DFT results

formula; symmetry; case; functional; remark; relative energy E_rel (reference: P63/mmc ordering) [meV per atom]
AsLu2Te; P-3m1, #164; -; optB86b-vdW; doubtful: it includes the strain energy of another functional's geometry; 97.04
YNbN2; P3m1; P3m1 order with 25% unlike pairs; MACE-MPA-0 (machine-learned potential); -; 127.1
GeSc2Te; P3m1, #156; P3m1 ordering, 38% unlike pairs; BEEF-vdW; doubtful: it includes the strain energy of another functional's geometry; 116.6